First-principles data

According to PET-MAD-S 1.6 (machine-learned potential), TaNbWC3 (I4mm) has a shear modulus (Hill average) of 128.4 GPa, a Young's modulus (Hill average) of 333.7 GPa, an elastic constant C11 of 465.4 GPa, an elastic constant C12 of 277.8 GPa, an elastic constant C13 of 125.2 GPa and an elastic constant C33 of 511.4 GPa. According to PET-OMat-S+D3(BJ) (machine-learned potential), Ca3NAs (Pm-3m) has a shear modulus (Hill average) of 57.06 GPa, a Young's modulus (Hill average) of 133.3 GPa, an elastic constant C11 of 156.7 GPa, an elastic constant C12 of 22.11 GPa and an elastic constant C44 of 51.09 GPa. According to MACE-MPA-0 (machine-learned potential), ZrNb2CN2 (#139) has a shear modulus (Hill average) of 58.43 GPa, a Young's modulus (Hill average) of 164.3 GPa, an elastic constant C11 of 445.3 GPa, an elastic constant C12 of 270.2 GPa, an elastic constant C13 of 159.0 GPa and an elastic constant C33 of 553.5 GPa. At the MACE-MPA-0 (machine-learned potential) level, Al2Ga2MgZnO8 (#44) shows a shear modulus (Hill average) of 83.30 GPa, a Young's modulus (Hill average) of 215.6 GPa, a highest zone-centre vibration of the computed cell of 685.9 cm⁻¹, an energy of mixing from AlGaZnO4 and AlGaMgO4 in the Imma structure of -2.651 meV/atom, a Poisson's ratio (Hill average) of 0.294 and a longitudinal speed of sound in a polycrystal of 7.753 km/s. According to Stillinger-Weber (force field), Zn3CdSSeTe2 (Pmm2) has a shear modulus (Hill average) of 30.14 GPa, a Young's modulus (Hill average) of 78.84 GPa, a highest zone-centre vibration of the computed cell of 408.6 cm⁻¹, an energy of mixing from Cd4SSeTe2 and Zn4SSeTe2 in the Pmm2 structure of 10.75 meV/atom, a Poisson's ratio (Hill average) of 0.308 and a longitudinal speed of sound in a polycrystal of 4.494 km/s. At the GGA-PBE level, CuGaAsCl (#9) shows a shear modulus (Hill average) of 12.15 GPa and a Young's modulus (Hill average) of 31.14 GPa. At the MACE-MPA-0 (machine-learned potential) level, Ta3SiC4 (P-43m) shows a shear modulus (Hill average) of 49.47 GPa, a Young's modulus (Hill average) of 135.8 GPa, a highest zone-centre vibration of the computed cell of 605.6 cm⁻¹, an energy of mixing from SiC and TaC in the F-43m structure of 182.6 meV/atom, a Poisson's ratio (Hill average) of 0.372 and a longitudinal speed of sound in a polycrystal of 4.940 km/s. At the PET-MAD-S 1.6 (machine-learned potential) level, Rb4SrMgZn2F12 (#139) shows a shear modulus (Hill average) of 32.67 GPa, a Young's modulus (Hill average) of 83.87 GPa, a highest zone-centre vibration of the computed cell of 521.3 cm⁻¹ and an energy of mixing from Rb2MgZnF6 and Rb2SrZnF6 in the P4/mmm structure of -18.44 meV/atom. At the MACE-MPA-0+D3(BJ) (machine-learned potential) level, SiGeCO2 (#20) shows a shear modulus (Hill average) of 31.46 GPa, a Young's modulus (Hill average) of 81.19 GPa, a highest zone-centre vibration of the computed cell of 741.0 cm⁻¹, an energy of mixing from Ge2CO2 and Si2CO2 in the I-4m2 structure of -25.69 meV/atom and a Poisson's ratio (Hill average) of 0.290. At the SevenNet-0 (machine-learned potential) level, Al5GaP3As3 (P31m) shows a shear modulus (Hill average) of 33.64 GPa, a Young's modulus (Hill average) of 88.19 GPa, a highest zone-centre vibration of the computed cell of 378.4 cm⁻¹, an energy of mixing from Ga2PAs and Al2PAs in the P3m1 structure of -0.925 meV/atom, a Poisson's ratio (Hill average) of 0.310 and a Vickers hardness (empirical estimate) of 5.080 GPa. According to PET-MAD-S 1.6 (machine-learned potential), Li7Au2N3 (lithium gold nitride) (#166) has a shear modulus (Hill average) of 43.62 GPa, a Young's modulus (Hill average) of 108.6 GPa, an elastic constant C11 of 120.4 GPa, an elastic constant C12 of 34.23 GPa, an elastic constant C13 of 17.07 GPa and an elastic constant C33 of 297.7 GPa. At the PET-OMat-S (machine-learned potential) level, Ga3Sn (Cm) shows a shear modulus (Hill average) of 18.39 GPa, a Young's modulus (Hill average) of 48.20 GPa, a Poisson's ratio (Hill average) of 0.311, a longitudinal speed of sound in a polycrystal of 3.370 km/s, a transverse speed of sound in a polycrystal of 1.766 km/s and an elastic Debye temperature of 206.6 K. At the MACE-MPA-0+D3(BJ) (machine-learned potential) level, Be2Mg3O5 (beryllium magnesium oxide) (#44) shows a shear modulus (Hill average) of 57.05 GPa, a Young's modulus (Hill average) of 148.1 GPa, a highest zone-centre vibration of the computed cell of 833.5 cm⁻¹, a Poisson's ratio (Hill average) of 0.298, a longitudinal speed of sound in a polycrystal of 8.206 km/s and a transverse speed of sound in a polycrystal of 4.399 km/s. According to MACE-MPA-0 (machine-learned potential), intermetallic MnCoPdNi (#25) has a shear modulus (Hill average) of 74.30 GPa, a Young's modulus (Hill average) of 193.5 GPa, a Poisson's ratio (Hill average) of 0.302, a longitudinal speed of sound in a polycrystal of 5.403 km/s, a transverse speed of sound in a polycrystal of 2.878 km/s and an elastic Debye temperature of 408.1 K. According to MACE-MPA-0 (machine-learned potential), intermetallic AuCuSn2 (#58) has a shear modulus (Hill average) of 20.12 GPa, a Young's modulus (Hill average) of 55.34 GPa, a Poisson's ratio (Hill average) of 0.375, a longitudinal speed of sound in a polycrystal of 3.247 km/s, a transverse speed of sound in a polycrystal of 1.453 km/s and an elastic Debye temperature of 175.0 K. According to rigid-ion Morse (force field), Ba4TiSn3O12 (barium titanium tin oxide) (#229) has a shear modulus (Hill average) of 91.40 GPa, a Young's modulus (Hill average) of 229.4 GPa, a highest zone-centre vibration of the computed cell of 747.1 cm⁻¹, a Poisson's ratio (Hill average) of 0.255, a longitudinal speed of sound in a polycrystal of 6.336 km/s and a transverse speed of sound in a polycrystal of 3.632 km/s. At the EAM (force field) level, intermetallic TiPd2Ag (#59) shows a shear modulus (Hill average) of 35.82 GPa and a Young's modulus (Hill average) of 99.21 GPa. At the PET-OMat-S (machine-learned potential) level, ordered In0.8Al0.2N (#12) shows a shear modulus (Hill average) of 94.91 GPa, a Young's modulus (Hill average) of 239.3 GPa, a Poisson's ratio (Hill average) of 0.261, a longitudinal speed of sound in a polycrystal of 6.217 km/s, a transverse speed of sound in a polycrystal of 3.537 km/s and an elastic Debye temperature of 508.8 K. At the MACE-MPA-0+D3(BJ) (machine-learned potential) level, Hf3Zr3N6S2O (Cm) shows a shear modulus (Hill average) of 67.18 GPa, a Young's modulus (Hill average) of 177.8 GPa, a highest zone-centre vibration of the computed cell of 660.7 cm⁻¹, an energy of mixing from HfZrN2O and HfZrN2S in the Cm structure of 57.37 meV/atom, a Poisson's ratio (Hill average) of 0.324 and a longitudinal speed of sound in a polycrystal of 5.636 km/s. At the MACE-MPA-0 (machine-learned potential) level, Al3PAsSb (P3m1) shows a shear modulus (Hill average) of 31.43 GPa, a Young's modulus (Hill average) of 82.34 GPa, an elastic constant C11 of 118.8 GPa, an elastic constant C12 of 49.20 GPa, an elastic constant C13 of 45.55 GPa and an elastic constant C33 of 131.6 GPa. According to Stillinger-Weber (force field), Cd3Hg3Se2STe3 (#8) has a shear modulus (Hill average) of 20.03 GPa, a Young's modulus (Hill average) of 52.80 GPa, a highest zone-centre vibration of the computed cell of 319.9 cm⁻¹, an energy of mixing from CdHgSeTe and CdHgSTe in the R3m structure of -0.765 meV/atom, a Poisson's ratio (Hill average) of 0.318 and a longitudinal speed of sound in a polycrystal of 3.295 km/s. At the PET-MAD-S 1.6 (machine-learned potential) level, intermetallic Cu6AlSn (#25) shows a shear modulus (Hill average) of 51.01 GPa, a Young's modulus (Hill average) of 134.2 GPa, a highest zone-centre vibration of the computed cell of 292.1 cm⁻¹ and an energy of mixing from Cu3Sn and Cu3Al in the Pmmn structure of 13.51 meV/atom. According to PET-OMAD-S (machine-learned potential), VNbC2 (P-6) has a shear modulus (Hill average) of 104.7 GPa, a Young's modulus (Hill average) of 276.0 GPa, an elastic constant C11 of 371.2 GPa, an elastic constant C12 of 209.3 GPa, an elastic constant C13 of 141.8 GPa and an elastic constant C33 of 556.5 GPa. According to r²SCAN, Al3GaSb4 (P-43m) has a shear modulus (Hill average) of 33.17 GPa, a Young's modulus (Hill average) of 83.00 GPa, an energy of mixing from GaSb and AlSb in the F-43m structure of 2.843 meV/atom, a Poisson's ratio (Hill average) of 0.251, a Vickers hardness (empirical estimate) of 5.008 GPa and a longitudinal speed of sound in a polycrystal of 4.697 km/s. According to PET-OMAD-S (machine-learned potential), intermetallic TiWAl2Sn2 (#9) has a shear modulus (Hill average) of 45.50 GPa, a Young's modulus (Hill average) of 116.8 GPa, a highest zone-centre vibration of the computed cell of 328.0 cm⁻¹, a Poisson's ratio (Hill average) of 0.284, a longitudinal speed of sound in a polycrystal of 4.512 km/s and a transverse speed of sound in a polycrystal of 2.478 km/s. According to PET-OMat-S (machine-learned potential), Zr2GeSi3N8 (#166) has a shear modulus (Hill average) of 67.12 GPa, a Young's modulus (Hill average) of 183.4 GPa, an elastic constant C11 of 319.9 GPa, an elastic constant C12 of 224.0 GPa, an elastic constant C13 of 135.7 GPa and an elastic constant C33 of 429.2 GPa. At the MACE-MPA-0 (machine-learned potential) level, MoCrSiGe (#4) shows a shear modulus (Hill average) of 92.02 GPa and a Young's modulus (Hill average) of 235.1 GPa. According to PET-OMat-S (machine-learned potential), TiVN2 (titanium vanadium nitride) (#123) has a shear modulus (Hill average) of 156.1 GPa, a Young's modulus (Hill average) of 395.2 GPa, an elastic constant C11 of 483.2 GPa, an elastic constant C12 of 223.9 GPa, an elastic constant C13 of 143.7 GPa and an elastic constant C33 of 545.9 GPa. According to MACE-MPA-0 (machine-learned potential), Cu6In3AlGa2O12 (#162) has a shear modulus (Hill average) of 44.01 GPa, a Young's modulus (Hill average) of 118.6 GPa, a highest zone-centre vibration of the computed cell of 672.5 cm⁻¹ and an energy of mixing from Cu2InGaO4 and Cu2InAlO4 in the P-3m1 structure of 0.682 meV/atom. At the SevenNet-0 (machine-learned potential) level, intermetallic MnFeCo (#156) shows a shear modulus (Hill average) of 76.49 GPa, a Young's modulus (Hill average) of 213.1 GPa, an elastic constant C11 of 611.5 GPa, an elastic constant C12 of 372.5 GPa, an elastic constant C13 of 193.7 GPa and an elastic constant C33 of 396.8 GPa. According to PET-OMAD-S (machine-learned potential), Si2CSn (#8) has a shear modulus (Hill average) of 43.55 GPa, a Young's modulus (Hill average) of 113.1 GPa, a highest zone-centre vibration of the computed cell of 707.2 cm⁻¹, a Poisson's ratio (Hill average) of 0.298, a longitudinal speed of sound in a polycrystal of 5.839 km/s and a transverse speed of sound in a polycrystal of 3.130 km/s. According to PET-OMAD-S (machine-learned potential), CdSnPAs (R3m) has a shear modulus (Hill average) of 14.96 GPa, a Young's modulus (Hill average) of 41.19 GPa, an elastic constant C11 of 77.04 GPa, an elastic constant C12 of 52.97 GPa, an elastic constant C13 of 38.51 GPa and an elastic constant C33 of 88.29 GPa.